Computed values

HSE gives a complex of F at the O position and As at the Si position (F_O–As_Si) in alpha-quartz SiO₂ (charge +1, spin 1/2, about C1 symmetry, nucleus: O with 1 Si at 1.66 Å and 1 As at 1.72 Å, 1.72 Å from the atom with the most spin) (remark: this charge is never the stable one) a p-projected spin magnetization within the atom's PAW sphere of 0.121 electrons.

a collision-limit estimate on ωB97M(2)//PBE0-D3(BJ) predicts that the gas-phase reaction In(allyl)3 → In(allyl)2 + allyl (remark: not checked against measurements) has a maximum possible log10 k∞ at 200 °C, k∞ in s⁻¹ of -1.8, a maximum possible log10 k∞ at 300 °C, k∞ in s⁻¹ of 1.9 and a maximum possible log10 k∞ at 400 °C, k∞ in s⁻¹ of 4.6.

DD-PBE0 predicts that the H2O/2OH defect from one additional water molecule in amorphous In-Ga-Zn-O (cation composition 4:1:1) (at a site beside a void where it rests at charge 0 as two hydroxyls, with O bonded to In at 2.17 Å, In at 2.22 Å, In at 2.26 Å, and O bonded to In at 2.24 Å, In at 2.24 Å) (remark: a learned potential made the glass; not checked against measurements, and a related check on crystals missed; one site in one model; includes a lasting rearrangement of the glass) has an energy of the dissociated state (two OH groups) relative to the molecular state of -0.24 eV.

harmonic transition-state theory on r2SCAN+rVV10//rev-vdW-DF2 gives hfac loss from SiOC(CF₃)(CHC(CF₃)(O))* to give Si* and hfac* on Rh(111) (hfac: hexafluoroacetylacetonate) (remark: the same calculation in rev-vdW-DF2 missed its lab check on barriers; the slab's lower magnetic state isn't used) a log10 of the forward rate constant in s⁻¹ at 200 °C of 4.7, a log10 of the forward rate constant in s⁻¹ at 300 °C of 6.1, a log10 of the forward rate constant in s⁻¹ at 400 °C of 7.1 and a log10 kb (s⁻¹ per site, unit coverages) at 300 °C of 8.4.

HSE06 ΔSCF on r2SCAN geometries predicts that a substitutional Se atom (Se_C) in C (Fd3̄m, no. 227) (charge 0, atom: Se with 7 C at 1.83 to 2.38 Å, part of the defect) (remark: such values missed their lab check, which had only other elements) has a Se 3d core-level shift with respect to Se_C in the +2 charge state of -5.01 eV.

optB88-vdW//rev-vdW-DF2 gives the reaction TaH* + H* → Ta* + H2* on N-terminated ε-TaN(10-11) (remark: the same calculation in rev-vdW-DF2 missed its lab check; probably too high; no saddle, and the path may rise further; a reactant or product has no intact minimum) an activation energy along the proposed path, from separately adsorbed reactants of 2.03 eV.

DD-r2SCAN gives Ca at the Zr position (Ca_Zr) in m-ZrO₂ (net spin 1 μB at charge -1 and 0 μB at charge -2) (remark: one charge is never the lowest (negative U); from an extrapolated curve; such barriers missed their lab check, and real ones can be far lower) an electron capture barrier from Marcus theory (initial charge state -1) of 2.19 eV.

PBEsol + Boltzmann transport with a constant mean free path predicts that Mg2Ni3P (R-3m) (r2SCAN structure) (remark: the same calculation in r2SCAN missed its lab check; so anisotropic that a polycrystal's value can lie far from the mean) has an ordinary Hall effect (OHE) coefficient in a weak a-axis magnetic field at 295 K (negative for electrons) of -2.49 ×10⁻¹⁰ m³/C, an ordinary part of the weak-field Hall coefficient at 295 K for H//c (RH < 0 if electron-like) of -4.91 ×10⁻¹⁰ m³/C and an ordinary RH at 295 K (low-field limit, directional average, negative if electron-like) of -3.30 ×10⁻¹⁰ m³/C.